According to PET-OMat-S (machine-learned potential), Rb₂SSe₂ (Cmc2₁, orthorhombic) has a Voigt–Reuss–Hill shear modulus of 5.90 GPa, a polycrystalline Young's modulus (Hill) of 15.04 GPa, a highest Γ-point phonon frequency of the simulation cell of 339.2 cm⁻¹, a νH of 0.275, a longitudinal wave speed cL in a polycrystal of 2.373 km/s and a polycrystalline transverse sound velocity of 1.322 km/s.
According to BLYP, Pt₄W₃Mo (Fmm2, orthorhombic) (remark: doubtful: it includes the strain energy of another functional's geometry) has a MoPt–WPt mixing energy (Pmma endmembers as reference) of -1.756 meV per atom.
At the PBEsol level, the (112̄0) HfRb₂F₆ surface (P3̄m1, trigonal) (12.2 Å thin film) shows a γ_surf of 0.26 J/m2.
At the BEEF-vdW level, a neutral Hf-on-V antisite in a sheet of HfTiV2Se8 (36-atom cell) (remark: doubtful) shows a near-EF spin polarization of 47.52 %, a total spin magnetic moment of the cell of 6.031 μB and a largest local magnetic moment (spin contribution) of 1.202 μB.
At the LDA level, Bi substituting for Ti in 1T-TiTe2 (P-3m1) (1 in 9) (remark: doubtful: it includes the strain energy of another functional's geometry) shows an energy of substitution of 2.87 eV.
According to HSE06, Mo₁₅SiSb₁₁ (Cm, monoclinic) has an electronic density of states near the Fermi level (within about 0.4 eV) of 0.407 states/eV per atom.
At the PET-OMAD-S (machine-learned potential) level, Tl substituting for Ga in La4Ga2Al (R-3m) (1 in 8) shows an energy of substitution of 0.18 eV.
At the r2SCAN level, a Sc substitutional on Sr (ScSr) (site 1 of 2) in CuSr₂Ba (R3m, rhombohedral) (site fraction 1/14) shows an electronic density of states near the Fermi level (within about 0.4 eV) of 1.059 states/eV per atom.